crystal & symmetry & case & method & result \\
\hline
CaPd5 & P6/mmm & (11-21) surface & r²SCAN & workfunction 4.5 eV \\
TiOsSi & Ima2 & - & r²SCAN & V/N 14 Å³/atom \\
BaMg$_{3}$Ga$_{2}$ & No. 12 & - & r²SCAN & formation energy -0.3 eV atom⁻¹ \\
perovskite SrRhO$_{3}$ & No. 62 & neutral missing O atom (VO) & r²SCAN & total magnetic moment difference (cell with one vacancy minus perfect cell) -0.01 Bohr magnetons \\
AgCd$_{2}$AlTe$_{4}$ & No. 121 & neutral missing Ag atom (VAg) & r2SCAN+rVV10 & total magnetic moment difference (cell with one vacancy minus perfect cell) 0.00 Bohr magnetons \\
CsEr2Ag3Te5 & Cmcm & (010) surface & r2SCAN+rVV10 & E$_{surf}$ 0.3 J m⁻² \\
Hg$_{2}$CdSeS$_{2}$ & No. 8 & - & r²SCAN & modulus of rigidity 15 GPa; E 41 GPa \\
AuCu3-type LuPt$_{3}$ & - & neutral missing Pt atom (VPt) & r2SCAN with the RPA's correction & V_Pt formation energy (RPA-corrected) 1.98 eV \\